First-principles data

crystal, symmetry, functional, result
WNi2Ir2, C2/m, r2SCAN, W 5d orbital occupancy per atom 4.9; centre of gravity of the occupied W 5d states with respect to the Fermi energy -3.56 eV; Ni 3d orbital occupancy per atom 8.8; centre of gravity of the occupied Ni 3d states with respect to the Fermi energy -2.05 eV; Ir 5d orbital occupancy per atom 7.9; centre of gravity of the occupied Ir 5d states with respect to the Fermi energy -3.77 eV
thallium cadmium hafnium fluoride TlCdHfF7, "Cmcm, orthorhombic", r2SCAN, Tl 6s orbital occupancy per atom 1.9; DOS-weighted average of E − E_VBM over occupied Tl 6s states -1.20 eV; Tl 6p orbital occupancy per atom 0.3; DOS-weighted average of E − E_VBM over occupied Tl 6p states -2.53 eV; Cd 4d orbital occupancy per atom 10; DOS-weighted average of E − E_VBM over occupied Cd 4d states -4.97 eV
Hf-Ru-Pt-Cu compound HfRuPtCu, "Pmmm, orthorhombic", r2SCAN, Cu 3d orbital occupancy per atom 9.7; centre of gravity of the occupied Cu 3d states with respect to the Fermi energy -2.90 eV
yttrium gold tin telluride YAuSnTe3, "P21/m, monoclinic", r2SCAN+rVV10, Te 5s orbital occupancy per atom 1.8; DOS-weighted average of E − E_VBM over occupied Te 5s states -11.24 eV; Te 5p orbital occupancy per atom 4.5; DOS-weighted average of E − E_VBM over occupied Te 5p states -2.60 eV
Sc-Zn-Ga compound ScZn11Ga, "C2/m, monoclinic", r2SCAN, Sc 3d orbital occupancy per atom 2.4; centre of gravity of the occupied Sc 3d states with respect to the Fermi energy -1.73 eV; Zn 3d orbital occupancy per atom 10; centre of gravity of the occupied Zn 3d states with respect to the Fermi energy -8.04 eV; Ga 4s orbital occupancy per atom 1.5; centre of gravity of the occupied Ga 4s states with respect to the Fermi energy -7.67 eV
BiO6SbTi, "P312, trigonal", r2SCAN, Sb 5s orbital occupancy per atom 0.7; DOS-weighted average of E − E_VBM over occupied Sb 5s states -8.29 eV; Sb 5p orbital occupancy per atom 1.0; DOS-weighted average of E − E_VBM over occupied Sb 5p states -5.25 eV; O 2p orbital occupancy per atom 5.0; DOS-weighted average of E − E_VBM over occupied O 2p states -3.11 eV
Ir-Ga-Sn compound IrGa2Sn, "Cmcm, orthorhombic", r2SCAN, Ir 5d orbital occupancy per atom 8.1; centre of gravity of the occupied Ir 5d states with respect to the Fermi energy -3.23 eV; Ga 4s orbital occupancy per atom 1.1; centre of gravity of the occupied Ga 4s states with respect to the Fermi energy -6.57 eV; Ga 4p orbital occupancy per atom 2.1; centre of gravity of the occupied Ga 4p states with respect to the Fermi energy -4.14 eV
LaNiZn, C2/m, r2SCAN, La 5d orbital occupancy per atom 2.6; centre of gravity of the occupied La 5d states with respect to the Fermi energy -2.15 eV; La 4f orbital occupancy per atom 0.2; centre of gravity of the occupied La 4f states with respect to the Fermi energy -1.47 eV; Ni 3d orbital occupancy per atom 8.9; centre of gravity of the occupied Ni 3d states with respect to the Fermi energy -1.82 eV
Ti-Cr-Rh compound Ti4CrRh3, "P4/mmm, tetragonal", r2SCAN, Ti 3d orbital occupancy per atom 2.8; centre of gravity of the occupied Ti 3d states with respect to the Fermi energy -2.48 eV; Cr 3d orbital occupancy per atom 5.3; centre of gravity of the occupied Cr 3d states with respect to the Fermi energy -1.53 eV; Rh 4d orbital occupancy per atom 8.3; centre of gravity of the occupied Rh 4d states with respect to the Fermi energy -3.65 eV
NH4B5O6(OH)4·2H2O, Aea2, r2SCAN+rVV10, O 2p orbital occupancy per atom 4.9; DOS-weighted average of E − E_VBM over occupied O 2p states -2.78 eV
C2CuNb4S, "P-6m2, hexagonal", r2SCAN, S 3p orbital occupancy per atom 4.5; centre of gravity of the occupied S 3p states with respect to the Fermi energy -5.99 eV
Sc2Cu2P3, C2/m, r2SCAN, Sc 3d orbital occupancy per atom 1.9; centre of gravity of the occupied Sc 3d states with respect to the Fermi energy -3.16 eV; Cu 3d orbital occupancy per atom 9.7; centre of gravity of the occupied Cu 3d states with respect to the Fermi energy -3.83 eV; P 3p orbital occupancy per atom 4.1; centre of gravity of the occupied P 3p states with respect to the Fermi energy -4.11 eV
ordered Ba0.5Sr1.5PuN3, "C2/m, monoclinic", r2SCAN, N 2p orbital occupancy per atom 4.2; DOS-weighted average of E − E_VBM over occupied N 2p states -2.27 eV
C13H15AlN2, "P-1, triclinic", r2SCAN+rVV10, C 2p orbital occupancy per atom 2.9; DOS-weighted average of E − E_VBM over occupied C 2p states -5.01 eV
Ba-Ni-Ga compound Ba3Ni2Ga9, "Immm, orthorhombic", r2SCAN, Ba 5p orbital occupancy per atom 5.9; centre of gravity of the occupied Ba 5p states with respect to the Fermi energy -13.78 eV; Ni 3d orbital occupancy per atom 8.9; centre of gravity of the occupied Ni 3d states with respect to the Fermi energy -1.80 eV; Ga 4s orbital occupancy per atom 1.2; centre of gravity of the occupied Ga 4s states with respect to the Fermi energy -6.28 eV
Hf-Ru-Ga compound Hf3Ru4Ga, "Pmmm, orthorhombic", r2SCAN, Hf 5d orbital occupancy per atom 2.8; centre of gravity of the occupied Hf 5d states with respect to the Fermi energy -2.77 eV; Ru 4d orbital occupancy per atom 7.4; centre of gravity of the occupied Ru 4d states with respect to the Fermi energy -2.35 eV; Ga 4s orbital occupancy per atom 1.0; centre of gravity of the occupied Ga 4s states with respect to the Fermi energy -7.23 eV